DFT results

When a surface Ti atom (bonded to 5 N, and to O of the adsorbate; 0.3 Å above the adsorbate-free surface's top heavy atom; one of 4 alike) beside intact adsorbed RuO4 on clean TiN(100) slab (coverage 0.86 per nm²) is calculated with r2SCAN+rVV10 (remark: partly dissociated, with a bond stretched by over 18%), the shortest bond length Ti-N is 2.09 Å, the longest bond length Ti-N is 2.46 Å and the bond length Ti-O (to the adsorbate) is 1.73 Å.